Simulation summary

formula	symmetry	case	method	shortest Re–Re distance [Å]
Mg7ReC12	C2/m	close pair	r²SCAN	2.526